Formula  Space group  System  Method  Remark  Result
non-crystalline Ga-Zn oxide of metal composition Ga:Zn = 5:1  -  Ga atom (with a share of the trapped electrons; neighbours O at 1.88, 1.94 and 2.08 Å; nearest metal Ga at 2.38 Å; 4.11 Å from the defect) at interstitial H (charge -1; as a hydroxyl; nearest metals Ga at 2.4 Å, Ga at 2.5 Å, Ga at 2.9 Å, Ga at 3.0 Å and Ga at 3.2 Å)  HSE06 ΔSCF on r²SCAN geometries  not checked against measurements; a learned potential made the glass; metals trap two of the electrons; includes a lasting rearrangement of the glass; without the cell's charged background, about 0.2 eV higher per unit of positive charge  EB(Ga 2p) − ⟨EB(Ga 2p, defect-free film)⟩ -0.53 eV
O-site Cl dopant in a-InGaZnO4 (270 K/ps quench)  -  fourfold-coordinated O site, originally 1.87 Å from Ga, 2.03 and 2.05 Å from two Zn, 2.26 Å from In  HSE06  a learned potential made the glass; not checked against measurements; one site in one model; includes a lasting rearrangement of the glass  Fermi level, counted upwards from the conduction band minimum, at which the ion takes two electrons and parts into a neutral O vacancy and a distant ion (charge +1) 0.80 eV
reaction Ru(chd)(CO)3* → Ru(cyclo[CH2CHCHCHCHCH])(CO)3* + H* on Al/Ru-terminated RuAl(110)  -  chd: 1,3-cyclohexadiene  harmonic transition-state theory on RPBE//rev-vdW-DF2  a ligand is bound by another atom than usual; the barrier may be far too high, as the path may not begin at the reactant's lowest pose  log10 of the reverse reaction rate per site in s⁻¹ at unit coverages and 300 °C 1.2
α-Al2O3  R-3c  C on Al's site next to Y on Al's site, charge +2, C1 symmetry, local vibrational mode: the highest of 3  HSE06 at r²SCAN's lattice  its lab check passed, but had no case like this  harmonic frequency ω 1476 cm^-1
gaseous FeCl2(CO)4  -  name: tetracarbonyldichloroiron  binary-encounter-Bethe (BEB) theory on Hartree-Fock orbitals with an ωB97M-V threshold  not checked against measurements  total ionisation cross section σ_ion for 10 eV electrons 0.0688 Å²; total ionisation cross section σ_ion for 12 eV electrons 0.499 Å²; total ionisation cross section σ_ion for 15 eV electrons 2.37 Å²; total ionisation cross section σ_ion for 20 eV electrons 5.40 Å²; total ionisation cross section σ_ion for 30 eV electrons 11.3 Å²
cubic TaC  Fm-3m  freestanding nanowire (growth direction [110], diameter 0.42 nm), periodic Ta2C2 cell of 4 atoms, current parallel to the wire, at 300 K  r2SCAN  not checked against measurements; magnetic here, unlike the bulk, perhaps spuriously  G_ball (ΔEF = -0.2 eV) 1.03 G₀; G_ball (ΔEF = -0.1 eV) 0.359 G₀; G_ball (ΔEF = +0.1 eV) 0.391 G₀; G_ball (ΔEF = +0.2 eV) 0.968 G₀
alpha-quartz GeO2  P3121  interstitial Co (Co_i), lowest-energy structure on the migration pathway  HSE06  a rival form or path lies close; the supercell may bias an open shell's anisotropy; not checked against measurements  minimum principal component of the elastic dipole tensor, charge state +2, Fermi level at the valence band maximum (positive for expansion) 0.6 eV; elastic dipole tensor, middle principal component, q = +2, EF at VBM, positive if the defect expands the lattice 1.9 eV; maximum principal elastic dipole, charge +2, EF − E_VBM = 0 (positive for expansion) 2.4 eV
α-cristobalite SiO2(101) with 4.9 single silanols per nm²  -  Ga atom (bonded to 3 Cl, and to O of the surface) of intact adsorbed Ga2Cl6, coverage 0.61 per nm²  HSE06 ΔSCF on r²SCAN+rVV10 geometries  its lab check passed, but had no case like this; partly dissociated, with a bond stretched by over 18%; its calibration, in a metal, may not carry over  Ga 2p3/2 core ionization energy (relative to the vacuum level of the surface with no adsorbate, calibrated using one experimental peak) 1125.24 eV